Computed values

FeNbSe3 (space group P21/m) by r2SCAN+rVV10 => exfoliation energy normalised by in-plane area 20.8 meV/Å^2
Te2SeO7 (space group Pmn2_1, #31) by r2SCAN+rVV10 => exfoliation energy normalised by in-plane area 42.4 meV/Å^2, exfoliation energy per unit area without the van der Waals term 26.78 meV/Å^2
CoTe2 (space group P-3m1) by r2SCAN+rVV10 => exfoliation energy normalised by in-plane area 38.5 meV/Å^2, exfoliation energy per unit area without the van der Waals term 21.02 meV/Å^2
Ta2PtSe7 (space group C2/m, #12) by r2SCAN+D4 => exfoliation energy normalised by in-plane area 18.3 meV/Å^2, exfoliation energy per unit area without the van der Waals term 4.89 meV/Å^2
SrBi2Se4 (space group R-3m, #166) by r2SCAN+rVV10 => exfoliation energy normalised by in-plane area 17.9 meV/Å^2, exfoliation energy per unit area without the van der Waals term 3.9 meV/Å^2
Ge2SeS (space group Pmc21) by r2SCAN+D4 => exfoliation energy normalised by in-plane area 27.1 meV/Å^2, exfoliation energy per unit area without the van der Waals term 13.29 meV/Å^2
TiGeO3 (space group R-3, #148) by r2SCAN+U+rVV10 => exfoliation energy normalised by in-plane area 15.8 meV/Å^2, exfoliation energy per unit area without the van der Waals term 2.88 meV/Å^2
Fe2In2S5 (space group P2/c, #13) by r2SCAN+rVV10 => exfoliation energy normalised by in-plane area 16.9 meV/Å^2, exfoliation energy per unit area without the van der Waals term 2.86 meV/Å^2